DFT-r2SCAN predicts that Cu1 La1 O3(11-20) (R-3c) (2 O termination above O) has a surface energy of 1.25 J m-2. r2SCAN with HSE06 band edges predicts that the Oᵢ defect in Al5 Bi3 O12 (Ia-3d) (defect formation energy minimized over growth conditions) has a defect formation energy of the 0 charge state for EF at the valence band edge of 3.08 eV and a defect formation energy of the -2 charge state for EF at the valence band edge of 5.83 eV. DFT-r2SCAN gives CrB-type CaSi(001) (half a layer of CaSi termination above CaSi) an E_vac − EF of 3.28 eV. r2SCAN+U predicts that the neutral v_{Ba} defect in double perovskite Ba₂MnWO₆ (Fm-3m) (Ba-rich regime) has a net magnetic moment change Δμ of 2 Bohr magnetons. r2SCAN+rVV10 with HSE06 band edges gives Li on Sr's site in Sr5SeS4 (C2/m) (site 4i at 0.4 0 0.6) a ZPL (e⁻ capture at q = 0) of 2.62 eV, a reorganization energy for electron capture by the q = 0 defect of 0.53 eV, an average phonon energy ⟨ħω⟩ for electron trapping at a defect of charge 0 of 21 meV, a lower-bound Huang-Rhys factor for capture of an electron by the defect with charge 0 of 25.1, a classical barrier for nonradiative electron capture in the 0 charge state of 2.05 eV and a luminescence band maximum for radiative capture of an electron by the defect with charge 0 of 2.09 eV. DFT-HSE06 predicts that interstitial F next to interstitial F in α-quartz SiO2 (P3221) (remark: F_i can rearrange into a lower defect) has a complex binding energy (positive = bound) for Fᵢ (q = -1) + Fᵢ (q = -1) → (Fᵢ-Fᵢ) (q = -2) of -0.39 eV. DFT-HSE06 predicts that the Ca_{Al}–F_{O} center in α-Al₂O₃ has a complex binding energy (positive = bound) for p-type limit, EF = Ev of -0.01 eV, a complex binding energy (positive = bound) for EF = Ev + Eg/2 of 0.90 eV, a complex binding energy (positive = bound) for n-type limit, EF = Ec of 0.64 eV and a complex binding energy (positive = bound) for neutral pair from neutral constituents of 7.96 eV. DFT-HSE06 predicts that the (001) surface of SrYBS4 (P21/m) (ending in Sr over S, from the bulk band edges) has an electron affinity χ of 1.03 eV. DFT-HSE06 gives the (01-12) surface of SrCa2V2O8 (R-3) (ending in O over Ca, from the bulk band edges) an IP of 7.63 eV. r2SCAN+rVV10 gives ordered Mg₀.₄Cd₀.₂Zn₀.₄Te(1110) (I-4m2) (Mg₂CdZn₂Te₅ termination above Mg₂CdZn₂Te₅) a surface energy of 0.43 J m-2. r2SCAN+U gives Ba2 Mo1 O6 Y1(1-10) (P-1) (O termination above YMoO₂ and, on the other side, O termination above 2 Ba) a surface energy averaged over both terminations of 1.01 J m-2, a filled surface-state position with respect to the VB maximum of 0.16 eV and a mean direction-averaged surface stress (tensile positive) of 0.8 N/m. DFT-HSE06 predicts that Y on Hf's site next to Y on Hf's site in monoclinic HfO2 (P21/c) (remark: the host may rearrange around Y_Hf–Y_Hf(+1)) has a μ_spin(q = +1) of 1 Bohr magnetons.